Calculated properties

Task: estimate the PBEsol result for a neutral Zr-on-Pd antisite (site 5 of 5) in ZrPd14Au (space group P4/mmm) (32-atom cell).
Answer: DOS near E_F (about ±0.4 eV) 0.894 states/eV per atom

Q: What does r2SCAN give for Co₅Ni (space group #6)?
A: The DOS near E_F (about ±0.4 eV) is 0.803 states/eV per atom, the spin polarization around the Fermi energy is -69.03 % and the maximum site-projected spin moment is 1.875 μ_B.

Task: estimate the LDA result for neutral antisite Al on the Y sublattice in LaYZnAl (space group #216) (supercell of 32 atoms).
Answer: DOS near E_F (about ±0.4 eV) 0.737 states/eV per atom

Q: What does GAM give for BaZn2Sb2 (space group P-3m1)?
A: The DOS near E_F (about ±0.4 eV) is 0.074 states/eV per atom.